{"compound": "t-HfO2", "observed": "HfO2 (monoclinic, P21/c): formation enthalpy = -1144.7 kJ/mol (298 K)", "method": "DFT (r2SCAN)", "formation energy [eV per atom]": -3.79}
{"compound": "RaBaFeWO6", "space_group": "Cccm", "method": "r2SCAN+U", "formation energy [eV per atom]": -2.63}
{"compound": "LiMgCu", "space_group": "Pnma", "method": "DFT (r2SCAN)", "formation energy [eV per atom]": -0.02}
{"compound": "La2FeOsN5", "space_group": "P4/mmm", "method": "DFT (r2SCAN)", "formation energy [eV per atom]": -0.70}